Task: estimate the r²SCAN's bands fitted to HSE06's (without spin-orbit coupling) result for LuBi (P-6m2) (temperature: 600, bands: hse06, doping: 20).
Answer: HSE06 band gap of the band structure used (negative for band overlap) -0.09 eV